DFT results

When the (001) surface of Li4Si2H [Cmmm] (ending in LiSi2 over Li3H) is calculated with DFT (r2SCAN), the workfunction is 4.03 eV. We ran r²SCAN+rVV10 on the monoclinic La₃Y₂ScTe₆ (001) surface [No. 12] (La-terminated, with Te beneath) and found that its workfunction is 2.96 eV. When the orthorhombic Co₅Ga₆ (101) surface [No. 71] (terminated by a half-occupied layer of Co, with 2 Ga beneath) is calculated with DFT (r2SCAN), the workfunction is 4.30 eV. When the trigonal BaScPd₂Ga₂ (0001) surface [No. 164] (terminated by a half-occupied layer of Ba, with PdGa beneath) is calculated with DFT (r2SCAN), the workfunction is 1.66 eV. When the orthorhombic Li₂TaO₃ (101) surface [No. 71] (LiO-terminated, with O beneath) is calculated with DFT (r2SCAN), the workfunction is 2.25 eV. We ran DFT (r2SCAN) on the (100) surface of Mg2Pt [I4/mcm] (ending in half a plane of Pt over Mg) and found that its workfunction is 3.96 eV. We ran DFT (r2SCAN) on the rhombohedral V₅Ga₂C₃ (0001) surface [No. 166] (Ga-terminated, with V, C and V beneath) and found that its workfunction is 4.29 eV. When the cubic HfTaFe₄ (110) surface [No. 216] (terminated by a half-occupied layer of Fe, with HfTaFe₂ beneath) is calculated with DFT (r2SCAN), the workfunction is 4.05 eV. We ran DFT (r2SCAN) on the (001) surface of Sc2Mg2CuAgAu2 [P-4m2] (ending in half a plane of AgAu over ScMg) and found that its workfunction is 4.05 eV. When the pyrite-type SiP₂ (100) surface (P-terminated, with Si beneath) is calculated with DFT (r2SCAN), the workfunction is 5.07 eV. When the hP16-WB₃ (101̄0) surface (WB₄-terminated, with W₂B₄ beneath) is calculated with DFT (r2SCAN), the workfunction is 5.79 eV. We ran DFT (r2SCAN) on the (111) surface of SrPt2 [Fd-3m] (ending in Sr over 3 Pt) and found that its workfunction is 2.02 eV.